CsLi2FeF6 (cesium lithium iron fluoride) (Immm) | DFT-HSE06 | redshift of the HSE06 gap Eg upon FM alignment of the moments 0.26 eV | HSE06 band gap Eg for ferromagnetic ordering 5.25 eV
ZnMnO3 (zinc manganese oxide) (R3c) | DFT-HSE06 | redshift of the HSE06 gap Eg upon FM alignment of the moments 0.18 eV | HSE06 band gap Eg for ferromagnetic ordering 1.95 eV
Li2MnI4 (lithium manganese iodide) (Cmmm) | DFT-HSE06 | redshift of the HSE06 gap Eg upon FM alignment of the moments 0.22 eV | HSE06 band gap Eg for ferromagnetic ordering 3.62 eV
hauerite (MnS2) | DFT-HSE06 | redshift of the HSE06 gap Eg upon FM alignment of the moments 0.86 eV | HSE06 band gap Eg for ferromagnetic ordering 1.35 eV
KNa2CrF6 (potassium sodium chromium fluoride) (P4mm) | DFT-HSE06 | redshift of the HSE06 gap Eg upon FM alignment of the moments 0.66 eV | HSE06 band gap Eg for ferromagnetic ordering 3.48 eV
FeZrF6 (iron zirconium fluoride) (Immm) | DFT-HSE06 | redshift of the HSE06 gap Eg upon FM alignment of the moments 0.24 eV | HSE06 band gap Eg for ferromagnetic ordering 3.53 eV
F6 Mn1 P1 (R-3) | DFT-HSE06 | redshift of the HSE06 gap Eg upon FM alignment of the moments 0.72 eV | HSE06 band gap Eg for ferromagnetic ordering 1.46 eV
ZnGaCrO4 (zinc gallium chromium oxide) (Imma) | DFT-HSE06 | redshift of the HSE06 gap Eg upon FM alignment of the moments 0.20 eV | HSE06 band gap Eg for ferromagnetic ordering 4.18 eV
elpasolite Cs2KFeF6 | DFT-HSE06 | redshift of the HSE06 gap Eg upon FM alignment of the moments 0.01 eV | HSE06 band gap Eg for ferromagnetic ordering 5.32 eV
Cs2MgMnF6 (Fm-3m) | DFT-HSE06 | redshift of the HSE06 gap Eg upon FM alignment of the moments 0.24 eV | HSE06 band gap Eg for ferromagnetic ordering 6.40 eV
α-MnO2 | DFT-HSE06 | redshift of the HSE06 gap Eg upon FM alignment of the moments 0.08 eV | HSE06 band gap Eg for ferromagnetic ordering 2.95 eV
CsCrF3 (cesium chromium fluoride) (C2/c) | DFT-HSE06 | redshift of the HSE06 gap Eg upon FM alignment of the moments 0.29 eV | HSE06 band gap Eg for ferromagnetic ordering 3.82 eV